Crystal  Space group  System  Functional  Vacuum work function [eV]
Nb₂S₃ (10-1) surface  P2₁/m, monoclinic  S termination above S and S  r²SCAN  4.8